Computed values

triclinic US2O9 (P-1, no. 2); DFT-HSE06; ε_inf 2.62; refractive index n 1.62; birefringence 0.049; optical reflectivity at photon energies below Eg 0.056; αel 14.4 Å³ per formula unit
MgVO3 (Cmcm), O 1s core level; DFT-HSE06; EB measured from E_VBM 528.16 eV
rhombohedral PtZnF6 (R-3, no. 148), p-type conduction; r2SCAN + spin-orbit coupling (remark: The holes are so heavy that they may hop rather than move in bands, which the calculation assumes); Seebeck coefficient S at T = 900 K and doping concentration 1e+18 cm⁻³ 860 μV/K; Seebeck coefficient S at T = 900 K and doping concentration 1e+19 cm⁻³ 662 μV/K; Seebeck coefficient S at T = 900 K and doping concentration 1e+20 cm⁻³ 463 μV/K; Seebeck coefficient S at T = 900 K and doping concentration 1e+21 cm⁻³ 261 μV/K
tetragonal GaCuGeTe4 (I-4, no. 82); r2SCAN and r2SCAN+rVV10; low-frequency dielectric constant 15.0
monoclinic Ag2P2O7 (C2/c, no. 15); DFT-r2SCAN; u_rms(O) along a at 298 K 0.101 Å; rms vibrational amplitude of O in the b direction at 298 K 0.131 Å; u_rms,∥c(O, 298 K) 0.116 Å
D024 Pt3Zr, n-type conduction; r2SCAN + spin-orbit coupling (remark: The undoped crystal's own electrons and holes change the coefficient by 10 μV/K or more up to 10²¹ per cm³ at 300 K, up to 10²¹ at 600 K and up to 10²¹ at 900 K, and the second set's often at heavier doping and lower temperature too. Those values, of which some even have their sign reversed, hang on the overlap, and on giving electrons and holes the same relaxation time. HSE06 gives these bands no gap); Seebeck coefficient S at T = 300 K and doping concentration 1e+18 cm⁻³ -4 μV/K; Seebeck coefficient S at T = 300 K and doping concentration 1e+19 cm⁻³ -4 μV/K; Seebeck coefficient S at T = 300 K and doping concentration 1e+20 cm⁻³ -4 μV/K; Seebeck coefficient S at T = 300 K and doping concentration 1e+21 cm⁻³ -2 μV/K
ZrNb2C2 (Immm); DFT-r2SCAN; phonon cutoff energy 82 meV
Ag3InGa2Se6 (I-4), electrons; HSE06 + spin-orbit coupling; Seebeck coefficient S at T = 300 K and doping concentration 1e+18 cm⁻³ -221 μV/K; Seebeck coefficient S at T = 300 K and doping concentration 1e+19 cm⁻³ -75 μV/K; Seebeck coefficient S at T = 300 K and doping concentration 1e+20 cm⁻³ -21 μV/K
KLi6TaO6 (R-3m), at 300 K; DFT-r2SCAN; median heat-carrier MFP 39 nm; median velocity of the phonons responsible for heat conduction 3.2 km/s; median phonon lifetime (heat-carrying modes) 13 ps
tetragonal InTe (I4/mcm), electrons; HSE06 + spin-orbit coupling; Seebeck coefficient S at T = 300 K and doping concentration 1e+18 cm⁻³ -302 μV/K; Seebeck coefficient S at T = 300 K and doping concentration 1e+19 cm⁻³ -251 μV/K; Seebeck coefficient S at T = 300 K and doping concentration 1e+20 cm⁻³ -101 μV/K; Seebeck coefficient S at T = 300 K and doping concentration 1e+21 cm⁻³ -39 μV/K
tetragonal In2Pr2BaO7 (P4_2/mnm, no. 136), at T = 300 K; DFT-r2SCAN; median heat-carrier MFP 33 nm; median velocity of the phonons responsible for heat conduction 2.5 km/s; median phonon lifetime (heat-carrying modes) 13 ps
monoclinic Pd4TiHf2As4 (Pm, no. 6), p-type conduction; HSE06 + spin-orbit coupling; Seebeck coefficient S at T = 600 K and doping concentration 1e+18 cm⁻³ 9 μV/K; Seebeck coefficient S at T = 600 K and doping concentration 1e+19 cm⁻³ 10 μV/K; Seebeck coefficient S at T = 600 K and doping concentration 1e+20 cm⁻³ 23 μV/K; Seebeck coefficient S at T = 600 K and doping concentration 1e+21 cm⁻³ 47 μV/K
Na4OI2 (I4/mmm), holes; r2SCAN + spin-orbit coupling (remark: The holes are so heavy that they may hop rather than move in bands, which the calculation assumes); highest power factor normalised by the relaxation time at 300 K 10 ×10¹⁰ W/(m K² s); highest power factor normalised by the relaxation time at 600 K 17 ×10¹⁰ W/(m K² s); highest power factor normalised by the relaxation time at 900 K 16 ×10¹⁰ W/(m K² s)
hexagonal LaTeF (P6_3/mmc, no. 194), n-type conduction; r2SCAN + spin-orbit coupling; Seebeck coefficient S at T = 600 K and doping concentration 1e+18 cm⁻³ -453 μV/K; Seebeck coefficient S at T = 600 K and doping concentration 1e+19 cm⁻³ -261 μV/K; Seebeck coefficient S at T = 600 K and doping concentration 1e+20 cm⁻³ -104 μV/K
monoclinic PdNi3Ti2HfAs4 (Pm, no. 6); DFT-r2SCAN; average self-force constant of Hf 178 N/m; average self-force constant of Ti 145 N/m; average self-force constant of Ni 126 N/m; average self-force constant of Pd 133 N/m; average self-force constant of As 190 N/m
WN2 (P6422); DFT-HSE06; ε_inf 8.05; refractive index n 2.84; birefringence 0.149; optical reflectivity at photon energies below Eg 0.229; αel 10.4 Å³ per formula unit